{"formula": "monoclinic GaAg2CaF8", "sg": "No. 10", "xc": "r2SCAN", "remark": "without LO-TO splitting", "highest phonon wavenumber at q = 0 (without LO–TO splitting) [cm⁻¹]": 531}
{"formula": "tetragonal AgSb2F11", "sg": "No. 140", "xc": "r2SCAN", "remark": "has imaginary modes; without LO-TO splitting", "highest phonon wavenumber at q = 0 (without LO–TO splitting) [cm⁻¹]": 711}